First-principles data

formula & space group & functional & mean density of states in a window of roughly ±0.2 eV centred on EF [states/eV per atom] & avg. Fermi velocity vF [10⁵ m/s] \\
\hline
HfTiZn2 & Fm-3m & WC & 0.327 & 3.022 \\
NaGaTe2 & P-3m1 & BEEF-vdW & 0.262 & 3.513 \\